Task: estimate the r2SCAN molecular dynamics result for the recoil ejection of H from the surface of Si0.5Ge0.5(100)-(2×1) with one H per dimer atom plus 19.6 additional O per nm² (H coordinated to 1 O of the surface, topmost atom 0.63 Å higher, H kicked straight out along the normal, lateral cell area 1.22 nm², 0 K) (remark: not checked against measurements).
Answer: outward kinetic energy of escaped hydrogen (estimated, 5.672 eV recoil) 0.14 eV and outward kinetic energy of escaped hydrogen (estimated, 7.586 eV recoil) 2.19 eV